{"formula": "Ti in place of Al at the 180° domain wall on (10-10) in wurtzite AlN", "case": "the zigzag inversion boundary IDB*, charge +1, one defect per 185 Å² of wall, wall moving held flat", "xc": "r²SCAN+rVV10", "remark": "not checked against measurements", "activation energy for motion of an equal area of pristine domain wall [eV]": 6.034}
{"formula": "tetragonal Fe-doped BaTiO3 with the Fe_Ti–V_O pair sitting at its 180° (100) domain wall", "case": "SrTiO3 epitaxial constraint on a and b, wall area per complex 65 Å², charge state +1, constituents at (0.5, 0.5, 0.5) and (0, 0.5, 0.5) in the nonpolar reference structure, wall forced to stay flat as it advances", "xc": "HSE06 on r²SCAN+rVV10 geometries", "remark": "not checked against measurements; may not be converged with the cell's length", "activation energy for motion of an equal area of pristine domain wall [eV]": 0.435}